Relaxed structures from a DFT study of Sc on Si's site at the Si core of the basal 30° Shockley partial in SiC (P63mc)

They can include metastable forms and reference structures, such as a clean host or a free molecule. Learned potentials proposed many of the starting structures, and made any amorphous part.

The defect in the perfect supercell (C448ScSi447, net moment 1 μB), relaxed in r2SCAN:
896
Lattice="18.6574 -20.1532 -1.5388 18.6574 20.1532 1.5388 0 0 12.3107" pbc="T T T"
Si 17.769 -17.624 -0.002
C 17.768 -15.731 0
Si 15.992 -15.112 0
Si 21.325 -15.111 -0.001
C 15.991 -13.224 0
C 21.324 -13.223 0
Si 14.215 -12.594 0
Si 19.546 -12.593 0
Si 24.877 -12.595 0
C 14.215 -10.7 0
C 19.546 -10.699 0
C 24.876 -10.7 0
Si 10.663 -10.078 -0.001
Si 15.992 -10.076 0
Si 21.323 -10.076 0
Si 26.653 -10.078 0
C 10.664 -8.19 -0.001
C 15.993 -8.188 0
C 21.323 -8.188 0
C 26.652 -8.189 0
Si 7.113 -7.561 -0.001
Si 12.44 -7.558 0
Si 17.77 -7.557 0
Si 23.099 -7.557 0
Si 28.428 -7.559 0
C 7.118 -5.667 -0.002
C 12.442 -5.663 -0.001
C 17.77 -5.662 0
C 23.099 -5.663 0
C 28.427 -5.664 0
Si 5.343 -5.041 -0.002
Si 10.666 -5.04 -0.001
Si 15.994 -5.039 0
Si 21.322 -5.039 0
Si 26.651 -5.039 0
Si 31.98 -5.04 -0.001
C 5.367 -3.152 -0.017
C 10.669 -3.151 -0.001
C 15.995 -3.151 0
C 21.322 -3.15 0
C 26.65 -3.151 0
C 31.976 -3.151 -0.002
Si 3.586 -2.526 0.001
Si 8.893 -2.52 -0.002
Si 14.218 -2.52 0
Si 19.546 -2.52 0
Si 24.874 -2.519 0
Si 30.2 -2.519 -0.001
C 3.56 -0.623 0.001
C 8.889 -0.625 -0.001
C 14.217 -0.625 0
C 19.546 -0.625 0
C 24.875 -0.625 0
C 30.203 -0.625 -0.001
C 35.535 -0.623 -0.004
Si 5.334 0 -0.001
Si 10.664 -0.001 0
Si 15.993 -0.002 0
Si 21.322 -0.001 0
Si 26.651 -0.001 0
C 18.565 16.941 1.384
Si 18.658 -20.117 1.536
Si 20.436 -17.624 1.537
C 15.103 -15.737 1.539
C 20.435 -15.731 1.539
Si 18.657 -15.11 1.54
C 13.327 -13.226 1.539
C 18.657 -13.222 1.539
C 23.989 -13.223 1.54
Si 16.88 -12.593 1.539
Si 22.212 -12.593 1.539
C 11.551 -10.701 1.538
C 16.881 -10.699 1.539
C 22.211 -10.699 1.539
Si 13.327 -10.077 1.538
Si 18.658 -10.076 1.538
Si 23.988 -10.077 1.539
C 7.999 -8.192 1.538
C 13.328 -8.188 1.538
C 18.658 -8.187 1.539
C 23.987 -8.188 1.538
C 29.317 -8.19 1.539
Si 9.776 -7.559 1.538
Si 15.105 -7.557 1.538
Si 20.434 -7.557 1.538
Si 25.764 -7.558 1.538
C 9.779 -5.665 1.539
C 15.106 -5.663 1.538
C 20.435 -5.662 1.538
C 25.763 -5.663 1.539
C 31.093 -5.664 1.539
Si 8.003 -5.041 1.538
Si 13.33 -5.039 1.538
Si 18.658 -5.039 1.538
Si 23.986 -5.039 1.538
Si 29.315 -5.04 1.538
C 8.009 -3.152 1.538
C 13.331 -3.151 1.538
C 18.658 -3.15 1.538
C 23.986 -3.151 1.538
C 29.313 -3.151 1.538
Si 6.233 -2.522 1.537
Si 11.555 -2.52 1.539
Si 16.882 -2.52 1.538
Si 22.21 -2.52 1.538
Si 27.537 -2.519 1.538
Si 32.862 -2.517 1.535
C 6.225 -0.625 1.538
C 11.553 -0.625 1.538
C 16.882 -0.625 1.538
C 22.21 -0.625 1.538
C 27.539 -0.625 1.538
C 32.868 -0.624 1.538
C 0.888 -0.454 1.54
Si 2.668 0.025 1.537
Si 8 -0.001 1.538
Si 13.329 -0.002 1.538
Si 18.658 -0.002 1.538
Si 23.987 -0.001 1.538
Si 29.315 0 1.538
Si 34.647 0.001 1.533
C 2.683 1.916 1.539
C 7.999 1.888 1.538
C 13.329 1.887 1.538
C 18.658 1.887 1.538
C 23.988 1.887 1.538
C 29.317 1.888 1.538
C 34.649 1.89 1.539
Si 4.451 2.532 1.538
Si 9.775 2.518 1.538
Si 15.105 2.517 1.538
Si 20.434 2.518 1.538
Si 25.764 2.519 1.538
Si 31.094 2.52 1.538
C 4.449 4.425 1.538
C 9.774 4.413 1.539
C 15.104 4.412 1.538
C 20.435 4.412 1.538
C 25.765 4.413 1.538
C 31.095 4.414 1.539
Si 7.997 5.038 1.538
Si 13.327 5.035 1.539
Si 18.658 5.035 1.538
Si 23.988 5.036 1.538
Si 29.319 5.038 1.538
C 7.997 6.927 1.539
C 13.326 6.924 1.539
C 18.658 6.923 1.538
C 23.989 6.924 1.538
C 29.319 6.926 1.538
Si 11.549 7.556 1.539
Si 16.881 7.553 1.538
Si 22.212 7.555 1.538
Si 27.543 7.556 1.538
C 16.88 9.448 1.538
C 22.213 9.449 1.538
C 11.549 9.451 1.539
C 27.543 9.45 1.538
Si 13.325 10.073 1.538
Si 18.658 10.071 1.538
Si 23.991 10.071 1.536
C 13.325 11.962 1.538
C 18.657 11.959 1.536
C 23.994 11.956 1.535
Si 15.101 12.591 1.537
Si 20.436 12.594 1.537
C 15.101 14.488 1.538
C 20.435 14.488 1.538
Si 18.646 15.102 1.508
Si 16.864 17.629 1.506
C 18.648 -18.234 1.554
Si 17.764 -17.618 3.085
C 17.765 -15.727 3.082
Si 15.99 -15.11 3.079
Si 21.323 -15.112 3.078
C 15.991 -13.223 3.078
C 21.324 -13.223 3.078
Si 14.214 -12.594 3.077
Si 19.546 -12.593 3.078
Si 24.877 -12.594 3.078
C 14.215 -10.7 3.077
C 19.546 -10.699 3.077
C 24.876 -10.7 3.078
Si 10.663 -10.078 3.077
Si 15.992 -10.076 3.077
Si 21.323 -10.076 3.078
Si 26.653 -10.078 3.078
C 10.664 -8.19 3.078
C 15.993 -8.188 3.077
C 21.323 -8.188 3.077
C 26.652 -8.189 3.077
Si 7.113 -7.561 3.078
Si 12.441 -7.558 3.078
Si 17.77 -7.557 3.077
Si 23.099 -7.557 3.077
Si 28.428 -7.559 3.077
C 7.118 -5.667 3.079
C 12.442 -5.663 3.078
C 17.77 -5.662 3.077
C 23.099 -5.663 3.077
C 28.427 -5.664 3.077
Si 5.344 -5.042 3.077
Si 10.666 -5.04 3.078
Si 15.994 -5.039 3.077
Si 21.322 -5.039 3.077
Si 26.651 -5.039 3.077
Si 31.978 -5.04 3.078
C 5.369 -3.153 3.094
C 10.669 -3.151 3.078
C 15.995 -3.151 3.077
C 21.322 -3.15 3.077
C 26.65 -3.151 3.077
C 31.975 -3.151 3.077
Si 3.596 -2.525 3.071
Si 8.893 -2.52 3.078
Si 14.218 -2.52 3.077
Si 19.546 -2.52 3.077
Si 24.874 -2.519 3.077
Si 30.198 -2.519 3.076
C 3.561 -0.623 3.076
C 8.889 -0.625 3.078
C 14.217 -0.625 3.077
C 19.546 -0.625 3.077
C 24.875 -0.625 3.077
C 30.203 -0.624 3.077
C 35.534 -0.62 3.081
Si 5.336 0.001 3.077
Si 10.665 -0.001 3.077
Si 15.993 -0.002 3.077
Si 21.322 -0.001 3.077
Si 26.651 -0.001 3.077
Si 31.98 0.001 3.076
C 5.336 1.891 3.077
C 10.664 1.887 3.078
C 15.993 1.887 3.077
C 21.323 1.887 3.077
C 26.652 1.888 3.077
C 31.982 1.889 3.077
Si 7.111 2.52 3.078
Si 12.44 2.518 3.077
Si 17.77 2.517 3.077
Si 23.099 2.518 3.077
Si 28.429 2.519 3.077
Si 33.76 2.521 3.077
C 7.11 4.415 3.078
C 12.439 4.412 3.077
C 17.769 4.412 3.077
C 23.1 4.412 3.077
C 28.43 4.413 3.077
Si 5.334 5.042 3.078
Si 10.662 5.036 3.077
Si 15.992 5.035 3.077
Si 21.323 5.035 3.077
Si 26.653 5.037 3.077
Si 31.984 5.039 3.077
C 10.661 6.925 3.077
C 15.992 6.923 3.077
C 21.323 6.924 3.077
C 26.654 6.925 3.077
Si 8.884 7.557 3.077
Si 14.215 7.554 3.077
Si 19.547 7.554 3.077
Si 24.878 7.555 3.077
Si 30.207 7.557 3.077
C 14.214 9.45 3.077
C 19.547 9.448 3.077
C 24.878 9.449 3.077
C 8.884 9.452 3.077
Si 10.66 10.074 3.077
Si 15.991 10.071 3.077
Si 21.325 10.072 3.076
Si 26.655 10.074 3.077
C 15.99 11.961 3.077
C 21.327 11.96 3.076
Si 12.436 12.594 3.077
Si 17.767 12.586 3.073
Si 23.113 12.582 3.077
C 17.767 14.486 3.075
C 23.126 14.461 3.078
Si 15.988 15.112 3.078
Si 21.359 15.104 3.071
C 21.505 16.943 3.076
C 15.986 17.003 3.076
Sc 19.509 17.595 3.149
Si 18.655 -20.147 4.62
C 18.655 -18.26 4.618
Si 20.435 -17.632 4.616
C 15.101 -15.737 4.617
C 20.434 -15.736 4.616
Si 18.657 -15.11 4.618
C 13.326 -13.226 4.616
C 18.658 -13.222 4.617
C 23.989 -13.226 4.616
Si 16.881 -12.593 4.616
Si 22.212 -12.594 4.616
C 11.551 -10.701 4.616
C 16.881 -10.699 4.616
C 22.211 -10.699 4.616
Si 13.328 -10.077 4.616
Si 18.658 -10.076 4.616
Si 23.988 -10.077 4.616
C 8 -8.191 4.617
C 13.328 -8.188 4.616
C 18.658 -8.187 4.616
C 23.987 -8.188 4.616
C 29.316 -8.19 4.616
Si 9.776 -7.559 4.617
Si 15.105 -7.557 4.616
Si 20.434 -7.557 4.616
Si 25.763 -7.558 4.616
C 9.779 -5.664 4.617
C 15.106 -5.663 4.616
C 20.435 -5.662 4.616
C 25.763 -5.663 4.616
C 31.091 -5.665 4.616
Si 8.004 -5.04 4.618
Si 13.33 -5.039 4.616
Si 18.658 -5.039 4.616
Si 23.986 -5.039 4.616
Si 29.313 -5.04 4.616
C 8.013 -3.151 4.622
C 13.331 -3.151 4.616
C 18.659 -3.15 4.616
C 23.986 -3.151 4.616
C 29.312 -3.151 4.616
Si 6.241 -2.519 4.623
Si 11.555 -2.52 4.617
Si 16.882 -2.52 4.616
Si 22.21 -2.519 4.616
Si 27.536 -2.519 4.616
Si 32.84 -2.516 4.625
C 0.888 -0.619 4.619
C 6.226 -0.623 4.618
C 11.553 -0.625 4.616
C 16.882 -0.625 4.616
C 22.21 -0.625 4.616
C 27.539 -0.625 4.616
C 32.866 -0.623 4.618
Si 2.674 0.001 4.614
Si 8.001 0 4.617
Si 13.329 -0.002 4.616
Si 18.658 -0.002 4.616
Si 23.986 -0.001 4.616
Si 29.315 0 4.616
Si 34.644 0.006 4.621
C 2.666 1.89 4.615
C 8 1.889 4.617
C 13.329 1.887 4.616
C 18.658 1.887 4.616
C 23.988 1.887 4.616
C 29.317 1.888 4.616
C 34.646 1.892 4.619
Si 4.445 2.521 4.615
Si 9.776 2.519 4.617
Si 15.105 2.517 4.616
Si 20.435 2.518 4.616
Si 25.764 2.519 4.616
Si 31.094 2.52 4.616
C 4.443 4.416 4.616
C 9.775 4.414 4.616
C 15.104 4.412 4.616
C 20.435 4.412 4.616
C 25.765 4.413 4.616
C 31.095 4.414 4.616
Si 7.997 5.038 4.617
Si 13.327 5.035 4.616
Si 18.658 5.035 4.616
Si 23.988 5.036 4.616
Si 29.318 5.038 4.616
C 7.997 6.927 4.617
C 13.326 6.924 4.616
C 18.658 6.923 4.616
C 23.989 6.924 4.616
C 29.319 6.926 4.616
Si 11.549 7.555 4.616
Si 16.881 7.553 4.616
Si 22.212 7.554 4.616
Si 27.542 7.556 4.616
C 16.88 9.448 4.616
C 22.213 9.449 4.616
C 11.549 9.45 4.616
C 27.543 9.45 4.616
Si 13.325 10.072 4.616
Si 18.658 10.069 4.615
Si 23.991 10.071 4.618
C 13.324 11.962 4.616
C 18.657 11.96 4.617
C 23.994 11.956 4.62
Si 15.1 12.59 4.616
Si 20.44 12.587 4.615
C 15.1 14.487 4.618
C 20.437 14.488 4.615
Si 18.642 15.039 4.641
Si 16.809 17.645 4.643
C 18.487 16.882 4.908
Si 17.768 -17.63 6.157
C 17.768 -15.736 6.155
Si 15.991 -15.113 6.155
Si 21.323 -15.114 6.155
C 15.992 -13.225 6.155
C 21.323 -13.225 6.155
Si 14.215 -12.595 6.155
Si 19.547 -12.592 6.155
Si 24.877 -12.596 6.155
C 14.216 -10.7 6.155
C 19.547 -10.698 6.155
C 24.876 -10.701 6.155
Si 10.663 -10.078 6.155
Si 15.993 -10.076 6.155
Si 21.323 -10.076 6.155
Si 26.652 -10.078 6.155
C 10.664 -8.19 6.155
C 15.993 -8.188 6.155
C 21.323 -8.187 6.155
C 26.651 -8.189 6.155
Si 7.111 -7.558 6.155
Si 12.441 -7.558 6.155
Si 17.77 -7.557 6.155
Si 23.099 -7.557 6.155
Si 28.427 -7.559 6.155
C 7.111 -5.664 6.155
C 12.443 -5.663 6.155
C 17.771 -5.662 6.155
C 23.099 -5.662 6.155
C 28.426 -5.664 6.155
Si 5.335 -5.039 6.155
Si 10.666 -5.039 6.156
Si 15.994 -5.039 6.155
Si 21.322 -5.039 6.155
Si 26.65 -5.039 6.155
Si 31.973 -5.042 6.158
C 5.339 -3.15 6.156
C 10.67 -3.151 6.157
C 15.995 -3.151 6.155
C 21.322 -3.15 6.155
C 26.648 -3.151 6.154
C 31.966 -3.153 6.162
Si 3.565 -2.517 6.158
Si 8.895 -2.519 6.158
Si 14.219 -2.52 6.155
Si 19.546 -2.52 6.155
Si 24.873 -2.519 6.154
Si 30.193 -2.519 6.158
C 3.558 -0.623 6.156
C 8.89 -0.624 6.156
C 14.218 -0.625 6.155
C 19.546 -0.625 6.155
C 24.874 -0.625 6.155
C 30.202 -0.625 6.156
C 35.535 -0.624 6.156
Si 5.336 0.001 6.155
Si 10.665 -0.001 6.155
Si 15.994 -0.002 6.155
Si 21.322 -0.001 6.155
Si 26.65 -0.001 6.155
Si 31.978 0.002 6.157
C 5.332 1.889 6.155
C 10.664 1.888 6.155
C 15.993 1.887 6.155
C 21.323 1.887 6.155
C 26.652 1.888 6.155
C 31.98 1.889 6.156
Si 7.11 2.519 6.155
Si 12.44 2.518 6.155
Si 17.77 2.517 6.155
Si 23.099 2.518 6.155
Si 28.428 2.519 6.155
Si 33.757 2.522 6.157
C 7.109 4.414 6.155
C 12.439 4.413 6.155
C 17.77 4.412 6.155
C 23.1 4.412 6.155
C 28.43 4.414 6.155
Si 5.331 5.038 6.155
Si 10.662 5.036 6.155
Si 15.992 5.035 6.155
Si 21.323 5.035 6.155
Si 26.653 5.037 6.155
Si 31.983 5.039 6.155
C 10.662 6.925 6.155
C 15.992 6.923 6.155
C 21.323 6.924 6.155
C 26.654 6.925 6.155
Si 8.884 7.557 6.155
Si 14.214 7.553 6.155
Si 19.547 7.553 6.155
Si 24.878 7.555 6.155
Si 30.207 7.557 6.155
C 14.212 9.447 6.155
C 19.547 9.448 6.155
C 24.879 9.448 6.156
C 8.884 9.451 6.155
Si 10.66 10.074 6.155
Si 15.989 10.066 6.155
Si 21.325 10.072 6.155
Si 26.655 10.074 6.156
C 15.984 11.953 6.156
C 21.325 11.961 6.155
Si 12.435 12.593 6.155
Si 17.762 12.566 6.164
Si 23.103 12.593 6.154
C 17.747 14.455 6.186
C 23.102 14.489 6.154
Si 15.975 15.103 6.164
Si 21.326 15.113 6.156
C 15.951 16.994 6.186
C 21.329 17.004 6.154
Si 19.562 17.648 6.22
C 18.655 -18.261 7.693
Si 20.434 -17.632 7.695
C 15.101 -15.737 7.693
C 20.434 -15.737 7.694
Si 18.657 -15.11 7.693
C 13.326 -13.226 7.694
C 18.658 -13.222 7.693
C 23.989 -13.226 7.694
Si 16.881 -12.593 7.694
Si 22.212 -12.594 7.694
C 11.551 -10.701 7.694
C 16.881 -10.699 7.694
C 22.211 -10.699 7.694
Si 13.328 -10.077 7.694
Si 18.658 -10.076 7.694
Si 23.988 -10.077 7.694
C 7.998 -8.19 7.694
C 13.329 -8.189 7.694
C 18.658 -8.187 7.694
C 23.987 -8.188 7.694
C 29.315 -8.191 7.694
Si 9.776 -7.558 7.694
Si 15.105 -7.557 7.694
Si 20.434 -7.557 7.694
Si 25.763 -7.558 7.694
C 9.777 -5.663 7.694
C 15.107 -5.663 7.694
C 20.435 -5.662 7.694
C 25.763 -5.663 7.694
C 31.087 -5.666 7.695
Si 8 -5.039 7.694
Si 13.331 -5.039 7.694
Si 18.658 -5.039 7.694
Si 23.986 -5.039 7.694
Si 29.311 -5.04 7.694
C 8.003 -3.15 7.694
C 13.333 -3.151 7.694
C 18.659 -3.15 7.694
C 23.986 -3.15 7.694
C 29.307 -3.152 7.694
Si 6.226 -2.519 7.695
Si 11.557 -2.52 7.694
Si 16.882 -2.52 7.694
Si 22.21 -2.52 7.694
Si 27.533 -2.519 7.694
Si 32.86 -2.519 7.696
C 0.889 -0.621 7.694
C 6.224 -0.624 7.694
C 11.554 -0.625 7.694
C 16.882 -0.625 7.694
C 22.21 -0.625 7.694
C 27.537 -0.625 7.694
C 32.868 -0.625 7.694
Si 2.669 0.002 7.695
Si 8 -0.001 7.694
Si 13.33 -0.001 7.694
Si 18.658 -0.002 7.694
Si 23.986 -0.001 7.694
Si 29.313 0 7.694
Si 34.646 0.001 7.697
C 2.666 1.89 7.694
C 7.998 1.888 7.694
C 13.329 1.887 7.694
C 18.658 1.887 7.694
C 23.988 1.887 7.694
C 29.316 1.888 7.694
C 34.647 1.89 7.694
Si 4.444 2.52 7.694
Si 9.775 2.519 7.694
Si 15.105 2.517 7.694
Si 20.435 2.517 7.694
Si 25.764 2.519 7.694
Si 31.092 2.521 7.694
C 4.443 4.415 7.694
C 9.774 4.413 7.694
C 15.104 4.412 7.694
C 20.435 4.412 7.694
C 25.765 4.413 7.694
C 31.094 4.415 7.694
Si 7.997 5.037 7.694
Si 13.327 5.035 7.694
Si 18.658 5.034 7.694
Si 23.988 5.036 7.694
Si 29.318 5.038 7.694
C 7.996 6.926 7.694
C 13.326 6.924 7.694
C 18.658 6.923 7.694
C 23.989 6.924 7.694
C 29.319 6.926 7.694
Si 11.549 7.555 7.694
Si 16.881 7.552 7.694
Si 22.212 7.555 7.694
Si 27.542 7.557 7.694
C 11.548 9.45 7.694
C 16.88 9.447 7.694
C 22.213 9.45 7.694
C 27.543 9.451 7.694
Si 13.324 10.071 7.694
Si 18.659 10.065 7.696
Si 23.99 10.074 7.694
C 13.322 11.96 7.694
C 18.659 11.953 7.698
C 23.99 11.963 7.694
Si 15.098 12.587 7.697
Si 20.436 12.591 7.695
C 15.092 14.483 7.7
C 20.433 14.488 7.694
Si 18.655 15.102 7.706
C 18.644 16.993 7.727
Si 16.867 17.636 7.706
Si 17.765 -17.62 9.227
C 17.765 -15.728 9.228
Si 15.99 -15.11 9.231
Si 21.323 -15.112 9.233
C 15.991 -13.223 9.233
C 21.324 -13.224 9.232
Si 14.215 -12.594 9.233
Si 19.546 -12.593 9.233
Si 24.877 -12.595 9.232
C 14.215 -10.7 9.233
C 19.546 -10.699 9.233
C 24.876 -10.7 9.232
Si 10.663 -10.078 9.232
Si 15.993 -10.076 9.233
Si 21.323 -10.076 9.232
Si 26.652 -10.078 9.233
C 10.664 -8.19 9.232
C 15.993 -8.188 9.233
C 21.323 -8.188 9.233
C 26.652 -8.189 9.233
Si 7.11 -7.558 9.233
Si 12.441 -7.558 9.232
Si 17.77 -7.557 9.233
Si 23.099 -7.557 9.233
Si 28.427 -7.559 9.233
C 7.111 -5.664 9.232
C 12.443 -5.663 9.232
C 17.771 -5.662 9.233
C 23.099 -5.663 9.233
C 28.426 -5.664 9.233
Si 5.334 -5.039 9.234
Si 10.666 -5.039 9.232
Si 15.994 -5.039 9.233
Si 21.323 -5.039 9.233
Si 26.65 -5.04 9.233
Si 31.975 -5.041 9.231
C 5.338 -3.15 9.231
C 10.67 -3.151 9.231
C 15.995 -3.151 9.233
C 21.322 -3.15 9.233
C 26.649 -3.151 9.233
C 31.966 -3.152 9.228
Si 3.56 -2.518 9.236
Si 8.895 -2.519 9.23
Si 14.219 -2.52 9.233
Si 19.546 -2.52 9.233
Si 24.873 -2.519 9.233
Si 30.195 -2.519 9.23
C 3.557 -0.624 9.232
C 8.89 -0.624 9.232
C 14.218 -0.625 9.233
C 19.546 -0.625 9.233
C 24.874 -0.625 9.233
C 30.202 -0.625 9.232
C 35.535 -0.625 9.232
Si 0 0.003 9.236
Si 5.334 0 9.233
Si 10.665 -0.001 9.232
Si 15.994 -0.002 9.233
Si 21.322 -0.002 9.233
Si 26.65 -0.001 9.233
Si 31.979 0.001 9.232
C 5.332 1.889 9.233
C 10.664 1.888 9.232
C 15.993 1.887 9.233
C 21.323 1.887 9.233
C 26.652 1.888 9.233
C 31.98 1.889 9.232
Si 7.109 2.519 9.233
Si 12.44 2.518 9.232
Si 17.77 2.517 9.233
Si 23.099 2.518 9.233
Si 28.428 2.519 9.233
Si 33.758 2.522 9.233
C 7.109 4.414 9.233
C 12.439 4.412 9.233
C 17.77 4.412 9.233
C 23.1 4.412 9.232
C 28.43 4.414 9.233
Si 5.331 5.038 9.233
Si 10.662 5.036 9.233
Si 15.992 5.034 9.233
Si 21.324 5.035 9.232
Si 26.653 5.037 9.233
Si 31.983 5.039 9.233
C 10.661 6.925 9.233
C 15.992 6.923 9.233
C 21.324 6.923 9.232
C 26.654 6.925 9.233
Si 8.884 7.556 9.233
Si 14.214 7.553 9.233
Si 19.547 7.551 9.233
Si 24.877 7.556 9.233
Si 30.207 7.557 9.233
C 14.214 9.448 9.233
C 19.548 9.445 9.233
C 8.883 9.451 9.233
C 24.878 9.451 9.232
Si 10.659 10.074 9.233
Si 15.991 10.069 9.233
Si 21.325 10.072 9.233
Si 26.655 10.075 9.233
C 15.989 11.958 9.233
C 21.324 11.962 9.233
Si 12.433 12.592 9.233
Si 17.766 12.585 9.235
Si 23.102 12.595 9.233
C 17.762 14.48 9.236
C 23.101 14.49 9.232
Si 15.985 15.109 9.235
Si 21.324 15.114 9.235
C 15.979 16.999 9.236
C 21.328 17.004 9.232
Si 19.553 17.64 9.244
C 18.652 16.999 10.748
Si 18.658 -20.127 10.772
C 18.649 -18.237 10.757
Si 20.435 -17.626 10.772
C 15.103 -15.737 10.771
C 20.435 -15.731 10.771
Si 18.657 -15.111 10.77
C 13.327 -13.226 10.772
C 18.657 -13.222 10.771
C 23.989 -13.223 10.77
Si 16.88 -12.593 10.771
Si 22.212 -12.594 10.771
C 11.551 -10.701 10.771
C 16.881 -10.699 10.772
C 22.211 -10.699 10.771
Si 13.327 -10.077 10.771
Si 18.658 -10.076 10.771
Si 23.988 -10.077 10.771
C 8 -8.191 10.77
C 13.328 -8.188 10.771
C 18.658 -8.187 10.771
C 23.987 -8.188 10.771
C 29.317 -8.19 10.772
Si 9.776 -7.559 10.771
Si 15.105 -7.557 10.771
Si 20.434 -7.557 10.771
Si 25.763 -7.558 10.772
C 9.779 -5.664 10.77
C 15.106 -5.663 10.771
C 20.435 -5.662 10.771
C 25.763 -5.663 10.772
C 31.091 -5.665 10.772
Si 8.004 -5.039 10.77
Si 13.33 -5.039 10.771
Si 18.658 -5.039 10.771
Si 23.986 -5.039 10.772
Si 29.314 -5.04 10.772
C 8.012 -3.151 10.766
C 13.331 -3.151 10.771
C 18.659 -3.151 10.771
C 23.986 -3.151 10.772
C 29.312 -3.151 10.772
Si 6.239 -2.52 10.765
Si 11.555 -2.52 10.771
Si 16.882 -2.52 10.772
Si 22.21 -2.52 10.771
Si 27.537 -2.519 10.772
Si 32.853 -2.519 10.762
C 0.887 -0.622 10.771
C 6.226 -0.624 10.77
C 11.553 -0.625 10.771
C 16.882 -0.625 10.772
C 22.21 -0.625 10.771
C 27.539 -0.625 10.771
C 32.866 -0.624 10.769
Si 2.667 -0.003 10.775
Si 8 0 10.771
Si 13.329 -0.002 10.771
Si 18.658 -0.002 10.771
Si 23.986 -0.001 10.771
Si 29.315 0 10.771
Si 34.647 0.002 10.771
C 2.666 1.889 10.772
C 8 1.889 10.771
C 13.329 1.887 10.771
C 18.658 1.887 10.771
C 23.988 1.887 10.771
C 29.317 1.888 10.771
C 34.646 1.892 10.769
Si 4.443 2.52 10.773
Si 9.775 2.519 10.771
Si 15.105 2.517 10.771
Si 20.435 2.517 10.771
Si 25.764 2.519 10.772
Si 31.094 2.52 10.771
C 4.443 4.416 10.772
C 9.775 4.413 10.771
C 15.104 4.412 10.771
C 20.435 4.412 10.771
C 25.765 4.413 10.771
C 31.095 4.414 10.772
Si 7.997 5.037 10.771
Si 13.327 5.035 10.771
Si 18.658 5.034 10.771
Si 23.988 5.036 10.771
Si 29.318 5.038 10.772
C 7.997 6.927 10.771
C 13.326 6.924 10.771
C 18.658 6.923 10.771
C 23.989 6.924 10.771
C 29.319 6.926 10.771
Si 11.549 7.555 10.771
Si 16.881 7.553 10.771
Si 22.212 7.555 10.771
Si 27.543 7.557 10.771
C 11.548 9.45 10.771
C 16.88 9.447 10.771
C 22.213 9.45 10.771
C 27.544 9.451 10.771
Si 13.324 10.072 10.772
Si 18.659 10.068 10.77
Si 23.99 10.074 10.771
C 13.323 11.961 10.771
C 18.659 11.953 10.769
C 23.99 11.963 10.771
Si 15.098 12.589 10.771
Si 20.435 12.593 10.772
C 15.093 14.484 10.769
C 20.433 14.488 10.772
Si 18.654 15.109 10.77
Si 16.873 17.633 10.77
Si 31.98 0.001 12.309
C 5.336 1.891 12.31
C 10.664 1.887 12.31
C 15.993 1.887 12.31
C 21.323 1.887 12.31
C 26.652 1.888 12.31
C 31.982 1.889 12.31
Si 7.111 2.52 12.31
Si 12.44 2.518 12.31
Si 17.77 2.517 12.31
Si 23.099 2.518 12.31
Si 28.429 2.519 12.31
Si 33.76 2.521 12.309
C 7.11 4.415 12.31
C 12.439 4.412 12.31
C 17.769 4.412 12.31
C 23.1 4.412 12.31
C 28.43 4.413 12.31
Si 5.334 5.042 12.31
Si 10.662 5.036 12.31
Si 15.992 5.035 12.31
Si 21.323 5.035 12.31
Si 26.654 5.037 12.31
Si 31.984 5.039 12.31
C 10.661 6.925 12.31
C 15.992 6.923 12.31
C 21.324 6.924 12.31
C 26.654 6.925 12.31
Si 8.884 7.557 12.31
Si 14.214 7.553 12.31
Si 19.547 7.553 12.31
Si 24.878 7.555 12.309
Si 30.207 7.557 12.31
C 14.213 9.447 12.31
C 19.547 9.448 12.31
C 24.879 9.448 12.309
C 8.884 9.452 12.31
Si 10.66 10.074 12.31
Si 15.989 10.068 12.31
Si 21.324 10.073 12.31
Si 26.655 10.074 12.31
C 15.986 11.954 12.309
C 21.324 11.961 12.31
Si 12.435 12.593 12.31
Si 17.763 12.579 12.302
Si 23.102 12.594 12.311
C 17.754 14.459 12.293
C 23.103 14.489 12.311
Si 15.985 15.11 12.304
Si 21.325 15.117 12.312
C 15.956 16.999 12.292
C 21.326 17.005 12.311
Si 19.536 17.63 12.295
